Calculations on an O atom (neighbours In at 2.13 Å (which has 5 O), In at 2.20 Å (6 O), In at 2.22 Å (5 O), In at 2.52 Å (6 O); 2.34 Å from the defect) at an O vacancy (charge +2; the missing O was bonded to 3 In and 1 Zn; nearest metals In at 2.1 Å, Zn at 2.1 Å, In at 2.3 Å, In at 2.7 Å and In at 3.3 Å) in amorphous In-Ga-Zn oxide (In:Ga:Zn = 2:1:2) (1 eV broadening, energy scale calibrated to ZnO's measured peak) with LAK with a full core hole on r2SCAN geometries (remark: such values missed their lab check; a learned potential made the glass) yield an onset of the O K-edge absorption (where the cross-section reaches 0.25 Mb) of 530.89 eV, a centroid of the O K-edge absorption (over 528 to 548 eV) of 538.20 eV, a peak energy of the O K-edge absorption (1st of 4 peaks) of 532.7 eV, a peak energy of the O K-edge absorption (2nd of 4 peaks) of 535.4 eV, a peak energy of the O K-edge absorption (3rd of 4 peaks) of 538.4 eV and a peak energy of the O K-edge absorption (4th of 4 peaks) of 543.0 eV.

With r2SCAN with a full core hole, we obtain for an O atom (neighbours In at 2.04 Å (which has 5 O), In at 2.24 Å (5 O), In at 2.26 Å (6 O), In at 2.29 Å (7 O); 2.7 Å from the defect) at an O vacancy (charge 0; the missing O was bonded to 4 In; nearest metals In at 1.6 Å, In at 1.8 Å, In at 2.4 Å, In at 2.5 Å and In at 3.7 Å) in amorphous In2O3 (1 eV broadening, energy scale calibrated to ZnO's measured peak) (remark: such values missed their lab check; a learned potential made the glass) an onset of the O K-edge absorption (where the cross-section reaches 0.25 Mb) of 531.08 eV, a centroid of the O K-edge absorption (over 528 to 548 eV) of 538.41 eV, a peak energy of the O K-edge absorption (1st of 4 peaks) of 533.3 eV, a peak energy of the O K-edge absorption (2nd of 4 peaks) of 538.1 eV, a peak energy of the O K-edge absorption (3rd of 4 peaks) of 540.0 eV and a peak energy of the O K-edge absorption (4th of 4 peaks) of 545.4 eV.